Formula; Space group; Method; Result
Rb2TeSe2; Cmc21; r2SCAN+rVV10; K_0 18 GPa
NaLi2LaAs2; P-3m1; r2SCAN + SOC; "valence-band split-off energy 0.26 eV; SOC-induced valence-band spin splitting 0.00 meV; linear spin-splitting coefficient for holes 0.00 eV Å; CB spin splitting 0.00 meV; CB spin-splitting coefficient α 0.00 eV Å"
NbV2Se6; C2/m; r2SCAN+rVV10; "absolute value of eQV_zz/h at the vanadium nucleus 3.73 MHz; V NQR frequency ν_NQR (highest line) 0.738 MHz"
Ti2MnCu; Fm-3m; DFT-r2SCAN; heat of formation -0.07 eV/atom